DFT results

Calculations on I4/mmm In(101) on P63/mmc CuScO2(10-10) with r2SCAN+rVV10 with HSE06 band edges (remark: this method failed a lab check: a barrier's change between two metals on one substrate) yield an electron injection barrier of 1.59 eV and a hole injection barrier of 2.06 eV.

With r2SCAN+rVV10 with HSE06 band edges, we obtain for Ge2Sb2Te5(0001) contacted by AuSn4(001) (remark: this method failed a lab check: a barrier's change between two metals on one substrate) an electron injection barrier of 0.00296 eV and a hole injection barrier of 0.330 eV.

Calculations on hexagonal CdSe(11-20) contacted by ZrN(100) with r2SCAN+rVV10 with HSE06 band edges (remark: this method failed a lab check: a barrier's change between two metals on one substrate) yield an electron injection barrier of -0.265 eV and a hole injection barrier of 1.72 eV.

Calculations on XeF2(101) contacted by Ag(100) with r2SCAN+rVV10 with HSE06 band edges (remark: this method failed a lab check: a barrier's change between two metals on one substrate) yield an electron injection barrier of 0.873 eV and a hole injection barrier of 3.01 eV.

With r2SCAN+rVV10 with HSE06 band edges, we obtain for InSe(0001) [P6_3/mmc] contacted by Al(110) (remark: this method failed a lab check: a barrier's change between two metals on one substrate) an electron injection barrier of -0.262 eV and a hole injection barrier of 1.38 eV.

With r2SCAN with HSE06 band edges, we obtain for Yb on Ga2AsSb(110) (remark: this method failed a lab check: a barrier's change between two contacts on one III–V crystal; this method failed a lab check: a barrier's change between two nitrides or other such compounds on Si or Ge) an electron injection barrier of 0.118 eV and a hole injection barrier of 0.294 eV.

With r2SCAN+rVV10 with HSE06 band edges, we obtain for the Ta2Se/ML phosphorene junction (remark: this method failed a lab check: a barrier's change between two contacts, against spectra) an electron injection barrier of 0.317 eV and a hole injection barrier of 1.20 eV.

Calculations on BAsO4(100) contacted by Ta(110) with r2SCAN+rVV10 with HSE06 band edges (remark: this method failed a lab check: a barrier's change between two metals on one substrate) yield an electron injection barrier of 2.33 eV and a hole injection barrier of 4.42 eV.

Calculations on Pmn21 WTe2(001) on F-43m AlSb(110) with r2SCAN+rVV10 with HSE06 band edges (remark: this method failed a lab check: a barrier's change between two metals on one substrate) yield an electron injection barrier of 1.20 eV and a hole injection barrier of 0.353 eV.

With r2SCAN+rVV10 with HSE06 band edges, we obtain for ferroelectric orthorhombic HfO2(110) contacted by Mo(110), coincidence cell 3 (remark: this method failed a lab check: a barrier's change between two metals on one substrate) an electron injection barrier of 1.99 eV and a hole injection barrier of 4.05 eV.

Calculations on NdScO3(100) contacted by CoPt(001) with r2SCAN+rVV10 with HSE06 band edges (remark: this method failed a lab check: a barrier's change between two metals on one substrate; 4f levels left out) yield an electron injection barrier of 2.33 eV and a hole injection barrier of 3.79 eV.

With r2SCAN+rVV10 with HSE06 band edges, we obtain for cubic C(100) contacted by Ti2AlC(0001), coincidence cell 2 (remark: this method failed a lab check: a barrier's change between two metals on one substrate) an electron injection barrier of 3.93 eV and a hole injection barrier of 1.37 eV.

Calculations on P63/mmc Ti3Al(0001) on Fd-3m Si(111) with r2SCAN+rVV10 with HSE06 band edges (remark: this method failed a lab check: a barrier's change between two metals on one substrate) yield an electron injection barrier of 0.431 eV and a hole injection barrier of 0.685 eV.

Calculations on cubic HfO2(110) contacted by HfSiS(001), coincidence cell 2 with r2SCAN+rVV10 with HSE06 band edges (remark: this method failed a lab check: a barrier's change between two metals on one substrate) yield an electron injection barrier of 3.82 eV and a hole injection barrier of 1.61 eV.

Calculations on Ba5Sb4(100) contacted by HoAs(100) with r2SCAN+rVV10 with HSE06 band edges (remark: this method failed a lab check: a barrier's change between two metals on one substrate; 4f levels left out) yield an electron injection barrier of 0.0852 eV and a hole injection barrier of 0.629 eV.

Calculations on P63/mmc C(0001) on P63/mmc Li3P(0001) with r2SCAN+rVV10 with HSE06 band edges (remark: this method failed a lab check: a barrier's change between two metals on one substrate) yield an electron injection barrier of 1.02 eV and a hole injection barrier of 0.262 eV.

Calculations on Ga7Te10(01-12) contacted by Cu2GeTe3(010) with r2SCAN+rVV10 with HSE06 band edges (remark: this method failed a lab check: a barrier's change between two metals on one substrate) yield an electron injection barrier of 1.07 eV and a hole injection barrier of 0.420 eV.

With r2SCAN+rVV10 with HSE06 band edges, we obtain for the Ru(0001)/ML WSe2 junction (remark: this method failed a lab check: a barrier's change between two contacts, against spectra) an electron injection barrier of 0.830 eV and a hole injection barrier of 0.920 eV.

Experiment gives Au on GaP a Schottky barrier for electrons of 1.3 eV (300 K, n-type, chemically etched surface, I-V) and a Schottky barrier for holes of 0.94 eV (interface Fermi level above valence-band maximum). Calculations on Au on GaP(110) with r2SCAN with HSE06 band edges (remark: this method failed a lab check: a barrier's change between two contacts on one III–V crystal; this method failed a lab check: a barrier's change between two nitrides or other such compounds on Si or Ge) yield an electron injection barrier of 1.46 eV and a hole injection barrier of 0.779 eV.

With r2SCAN+rVV10 with HSE06 band edges, we obtain for NiAl(110) on HfO2(−111) (baddeleyite structure) an electron injection barrier of 1.95 eV.

With r2SCAN+rVV10 with HSE06 band edges, we obtain for Ca2Sn(001) contacted by ThN(100) (remark: this method failed a lab check: a barrier's change between two metals on one substrate) an electron injection barrier of 0.258 eV and a hole injection barrier of 0.121 eV.

Calculations on P-6m2 WC(10-10) on Pm-3m SrTiO3(110) with r2SCAN+rVV10 with HSE06 band edges (remark: this method failed a lab check: a barrier's change between two metals on one substrate) yield an electron injection barrier of 0.120 eV and a hole injection barrier of 3.22 eV.

Calculations on BaO2H2(10-1) contacted by Ir(111) with r2SCAN+rVV10 with HSE06 band edges (remark: this method failed a lab check: a barrier's change between two metals on one substrate) yield an electron injection barrier of 3.30 eV and a hole injection barrier of 3.18 eV.

Measurements on TaSi2 on GaAs find a Schottky barrier for electrons of 0.78 eV (crystallized silicide, annealed 800 C 20 min). With r2SCAN with HSE06 band edges, we obtain for TaSi2 on GaAs(110) (remark: this method failed a lab check: a barrier's change between two contacts on one III–V crystal; this method failed a lab check: a barrier's change between two nitrides or other such compounds on Si or Ge) an electron injection barrier of 0.727 eV and a hole injection barrier of 0.499 eV.

With r2SCAN+rVV10 with HSE06 band edges, we obtain for Ca3SiO(110) contacted by Cu2SnTe3(101) (remark: this method failed a lab check: a barrier's change between two metals on one substrate) an electron injection barrier of 0.778 eV and a hole injection barrier of -0.225 eV.

With r2SCAN+rVV10 with HSE06 band edges, we obtain for the TaSe2/ML ZrS2 junction (remark: this method failed a lab check: a barrier's change between two contacts, against spectra) an electron injection barrier of 0.544 eV and a hole injection barrier of 1.44 eV.

Calculations on Fd-3m HfW2(110) on F-43m BeSe(110) with r2SCAN+rVV10 with HSE06 band edges (remark: this method failed a lab check: a barrier's change between two metals on one substrate) yield an electron injection barrier of 1.73 eV and a hole injection barrier of 1.61 eV.

Calculations on Fm-3m Au(110) on Pnma GeS(001), fit 3 with r2SCAN+rVV10 with HSE06 band edges (remark: this method failed a lab check: a barrier's change between two metals on one substrate) yield an electron injection barrier of 1.22 eV and a hole injection barrier of 0.469 eV.

With r2SCAN+rVV10 with HSE06 band edges, we obtain for Im-3m Na(100) on I4/mmm Sr3Ti2O7(001) (remark: this method failed a lab check: a barrier's change between two metals on one substrate) an electron injection barrier of 0.360 eV and a hole injection barrier of 3.09 eV.

Calculations on LiAlGe(110) contacted by Ni(110) with r2SCAN+rVV10 with HSE06 band edges (remark: this method failed a lab check: a barrier's change between two metals on one substrate) yield an electron injection barrier of 0.307 eV and a hole injection barrier of 0.0175 eV.

With r2SCAN+rVV10 with HSE06 band edges, we obtain for the Y2O3(110) (bixbyite structure)–TiN(001) interface an electron injection barrier of 1.64 eV.

Calculations on YSi on CdSe(0001) with r2SCAN with HSE06 band edges (remark: this method failed a lab check: a barrier's change between two contacts on one III–V crystal; this method failed a lab check: a barrier's change between two nitrides or other such compounds on Si or Ge) yield an electron injection barrier of -1.03 eV and a hole injection barrier of 2.44 eV.